First-principles data

Crystal; System; Theory; Isotropic ¹⁷O hyperfine coupling a [MHz]; Axial ¹⁷O hyperfine coupling b (A∥ = a + 2b) [MHz]; Quadrupole coupling eQVzz/h of ¹⁷O [MHz]; Field-gradient asymmetry η; Net spin on the atom (in its Voronoi cell) [electrons]; Net s spin on the atom (in its PAW sphere) [electrons]
sapphire (Al₂O₃); Sc dopant on an Al site (Sc_Al), charge -1, spin 1/2, about C1 symmetry, nucleus: O with 4 Al at 1.85 to 1.98 Å, 3.31 Å from the atom with the most spin; HSE06; -16.3; -1.09; 2.31; 0.40; 0.020; 0.002